{"formula": "CoNi2Fe3", "sg": "C2/m, No. 12", "xc": "r²SCAN", "remark": "doubtful: it relaxed to a cell whose proportions differ from the given one's by over 8%", "bulk modulus [GPa]": 183}
{"formula": "Sc2Zr2Ag", "sg": "I4/mmm", "xc": "r²SCAN", "phonon-limited resistivity at 300 K [μΩ cm]": 83.0}
{"formula": "TiPt5P", "sg": "P4/mmm", "xc": "r²SCAN", "density of states within about 0.2 eV of the Fermi level [states/eV per atom]": 0.558}
{"formula": "InGeS", "sg": "P4/nmm", "xc": "LDA (VWN)", "density of states within about 0.2 eV of the Fermi level [states/eV per atom]": 0.354}
{"formula": "Fe5SiAs", "sg": "P4/mmm", "case": "-3% biaxial strain in the (001) plane", "xc": "LDA (VWN)", "net magnetic moment [μB/atom]": 1.24}
{"formula": "magnesium nitride", "sg": "R-3c, No. 167", "case": "ε = +1% along [0001], all other strain components zero", "xc": "GGA-PBEsol", "energy relative to the unstrained cell [meV/atom]": 0.681, "uniaxial stress, positive in tension [GPa]": 1.946}
{"formula": "LaMo2Sn2C", "sg": "P4/mmm, No. 123", "xc": "LDA (VWN)", "density of states within about 0.2 eV of the Fermi level [states/eV per atom]": 0.681}
{"formula": "Ta2ZnAl", "sg": "I4/mmm, No. 139", "xc": "GGA-PBEsol", "density of states within about 0.2 eV of the Fermi level [states/eV per atom]": 0.503, "elastic constant C11 [GPa]": 193.8, "elastic constant C12 [GPa]": 195.8, "elastic constant C13 [GPa]": 127.8, "elastic constant C33 [GPa]": 214.9, "elastic constant C44 [GPa]": 114.6}
{"formula": "SrLaGa4", "sg": "I-4m2, No. 119", "xc": "GGA-PBEsol", "remark": "without LO-TO splitting", "highest zone-center phonon frequency [cm-1]": 227}
{"formula": "KAg2PSe4", "sg": "I-42m, No. 121", "xc": "r²SCAN", "formation energy [eV/atom]": -0.48}
{"formula": "Ca2TiGeO6", "sg": "Fm-3m, No. 225", "xc": "OFR2", "formation energy [eV/atom]": -2.79}
{"formula": "TaRuNiCu", "sg": "P-1, No. 2", "xc": "r2SCAN+rVV10", "density of states within about 0.4 eV of the Fermi level [states/eV per atom]": 0.327}
{"formula": "Sn2AsI", "sg": "R-3m, No. 166", "xc": "r²SCAN", "volume [Å³/atom]": 31.0}
{"formula": "La2CoSn", "sg": "R3m", "case": "+1.6% biaxial strain in the (11-20) plane", "xc": "r²SCAN", "remark": "without LO-TO splitting", "highest zone-center phonon frequency [cm-1]": 182}
{"formula": "BaNbNO2", "sg": "P4mm, No. 99", "xc": "HSE06+BSE", "refractive index at 589 nm with excitons": 2.423}
{"formula": "Cd3HgSb4As4", "sg": "R3m", "xc": "AM05", "density of states within about 0.4 eV of the Fermi level [states/eV per atom]": 0.385}